MS0 run on MgCdAg2Sc2Te6 (P1, No. 1) (remark: doubtful) finished: average electron effective mass = 0.93 mₑ
DFT-r2SCAN run on NaLaRuH6 (F-43m, No. 216) finished: average electron effective mass = 0.76 mₑ
HLE16 run on Ba2CaB2Se4O2 (P-1, No. 2) (remark: doubtful) finished: average electron effective mass = 1.19 mₑ
AM05 run on BeCuP (F-43m, No. 216) finished: average electron effective mass = 0.43 mₑ
DFT-PBEsol run on NaCaP (F-43m, No. 216) finished: average electron effective mass = 0.66 mₑ
PBEsol+D3(BJ) run on Na5PS (P4/mmm, No. 123) finished: average electron effective mass = 0.16 mₑ
DFT-r2SCAN run on TlGaCl3F3 (P1, No. 1) finished: average electron effective mass = 0.67 mₑ
r2SCAN+rVV10 run on Sn3GeS4 (Pm) finished: average electron effective mass = 0.31 mₑ
OFR2 run on Cd2Zn4Se3Te3 (P3m1, No. 156) (remark: doubtful: the gap is so narrow that the bands may be inverted) finished: average electron effective mass = 0.09 mₑ
DFT-PBEsol run on SrPtO3 (P6_322, No. 182) (remark: doubtful) finished: average electron effective mass = 1.58 mₑ
DFT-r2SCAN run on Mg2Zn3O5 (R3m) finished: average electron effective mass = 0.28 mₑ
DFT-PBEsol run on RbKNaTiOF5 (Imm2, No. 44) (remark: doubtful) finished: average electron effective mass = 9.08 mₑ
r2SCAN+rVV10 run on BTeF (P3m1, No. 156) (remark: doubtful) finished: average electron effective mass = 0.36 mₑ
DFT-PBEsol run on NaCuC2 (P4/mmm, No. 123) finished: average electron effective mass = 0.33 mₑ
r2SCAN-L run on GaAl3As3Bi (R3m, No. 160) finished: average electron effective mass = 0.09 mₑ
DFT-r2SCAN run on Cs2SnClBr5 (I4mm, No. 107) finished: average electron effective mass = 0.44 mₑ
DFT-PBEsol run on BeCd2S2Se (Imm2, No. 44) finished: average electron effective mass = 0.16 mₑ
DFT-r2SCAN run on GaAsSSe3 (P1) finished: average electron effective mass = 0.67 mₑ
mBJ run on Sr2PbO4 (I4/mmm) finished: average electron effective mass = 0.50 mₑ
DFT-PBEsol run on Cs2PbBr3I (I4mm) finished: average electron effective mass = 0.25 mₑ
r2SCAN+rVV10 run on Lu3CuAg2O6 (C2/m, No. 12) finished: average electron effective mass = 0.57 mₑ
DFT (LDA) run on NaCu2PSe2S2 (Fmm2, No. 42) finished: average electron effective mass = 0.19 mₑ
r2SCAN+D3(BJ) run on La2InGaO6 (R-3, No. 148) finished: average electron effective mass = 0.54 mₑ
SG4 run on CdAl2SeTe3 (P1, No. 1) finished: average electron effective mass = 0.19 mₑ
SG4 run on HgTlBiSnBr4 (Cm, No. 8) (remark: doubtful: it relaxed to a cell whose proportions differ from the given one's by over 8%) finished: average electron effective mass = 0.23 mₑ
DFT-r2SCAN run on Ag4HF3 (Pm-3m, No. 221) finished: average electron effective mass = 0.46 mₑ
DFT-r2SCAN run on YLuTi2N2O4 (C2, No. 5) finished: average electron effective mass = 0.86 mₑ
DFT-r2SCAN run on LaAlBr6 (Fm-3m, No. 225) finished: average electron effective mass = 0.52 mₑ
DFT-r2SCAN run on BaAl2ZrO6 (P-3m1, No. 164) finished: average electron effective mass = 1.74 mₑ
DFT-r2SCAN run on NaLiSc2Se4 (I-4, No. 82) finished: average electron effective mass = 1.47 mₑ
DFT-r2SCAN run on InGaSSe2 (Cc, No. 9) finished: average electron effective mass = 0.26 mₑ
DFT (LDA) run on RbMgAsBrCl5 (P1, No. 1) finished: average electron effective mass = 1.27 mₑ